Computed values

Nb2W3 in R-3m
functional: HSE12
calculated band-gap energy: 0.00 eV

LiSiNO in Pmmn
functional: HSE06
calculated band-gap energy: 5.57 eV

Lu2Nb2O7 in Fd-3m
functional: PBEsol
calculated band-gap energy: 0.00 eV

NiCdF6 in R-3, -2% uniaxial strain along [0001]
functional: MN12-SX
calculated band-gap energy: 4.36 eV